Q: What does DD-r2SCAN give for antisite In on the P sublattice (In<sub>P</sub>) in zinc-blende InP (#216) (total spin moment of 2 μB in the +2 charge state and 3 μB in the +1 charge state) (remark: the spin is unsure; from an extrapolated curve; such barriers missed their lab check, and real ones can be far lower)?
A: The electron capture barrier E<sub>b</sub> (classical, CCD, initial charge state q = +2) is 0.28 eV.